Calculated properties

crystal, case, theory, remark, result
"substrate-free HfO2 film with a thickness of 6 cation layers, cut parallel to the (010) plane of the polar Pca21 crystal", "polar c axis, 2 NH substituting for O per face in a 26 Å² surface cell", HSE06 on r²SCAN+rVV10 geometries, not checked against measurements, "surface formation energy (mean of both faces, relative to the crystal and free NH3 and H2O at 0 K) 2.94 J m-2; energy above the monoclinic bulk (space group P21/c), with NH3 and H2O referenced to the free molecules at 0 K 877.4 meV per cation; energy of the parent bulk crystal relative to the bulk monoclinic (P21/c) phase 72.4 meV per cation; formation energy per NH replacing one O of the pristine slab, using NH3 and producing H2O (negative if favorable) 0.831 eV"
a free-standing (010) film of 6 cation layers cut from monoclinic (P21/c) Hf0.5Zr0.5O2, "Hf and Zr in alternate planes, with 2 × (O added as a peroxide) on each face per 27 Å² cell", r²SCAN+rVV10, not checked against measurements, "surface formation energy (mean of both faces, relative to the crystal and free O2 at 0 K) 1.62 J m-2; E_form from bulk monoclinic P21/c and free molecular O2 at 0 K 446.7 meV per cation; reaction energy per O added to the bare film as a peroxide from O2 (negative if favourable) -0.059 eV; absolute electrostatic potential energy difference between the vacuum regions on either side of the slab 0.02 eV; Δ(E_vac − E_VBM) relative to the bare film (bulk VBM, mean of the two faces) 0.02 eV"
unsupported 6-cation-layer ZrO2 (010) slab cleaved from the antipolar Pbca phase, "indexing cell 10.1 × 5.3 × 5.1 Å, biaxial strain: -1.5%, adsorbates: none", LDA on r²SCAN+rVV10 geometries, not checked against measurements, "surface formation energy (mean of both faces, relative to the equally strained crystal) 1.96 J m-2; energy with respect to strain-free monoclinic bulk (P21/c) 526.7 meV per cation; ΔE_bulk of the parent crystal at the same strain vs. the strain-free m-phase (P21/c) 21.7 meV per cation; absolute electrostatic potential energy difference between the vacuum regions on either side of the slab 0.00 eV"